Calculated properties

Task: estimate the PBE0 result for Cs2LaF5 [Pnma].
Answer: enthalpy of formation -3.60 eV per atom